Simulation summary

bare (110) face of InP, surface P atom (bonded to 3 In, and to Mo of the adsorbate; 0.4 Å below the adsorbate-free surface's top heavy atom) beside the adsorbed product of the step MoO2Cl2 → MoO2Cl* + Cl*, adsorption density 0.68 nm⁻²; r²SCAN on r²SCAN+rVV10 geometries (remark: the product may have lower forms); net Bader charge of the phosphorus atom in the ground state: -0.85 e; P Bader charge (core-hole state, incl. hole charge): -0.89 e